{"compound": "InGaSeTe", "space_group": "R3m", "system": "biaxial ε_∥ = +3%, (0001) plane", "method": "DFT-r2SCAN", "calculated band-gap energy [eV]": 0.25}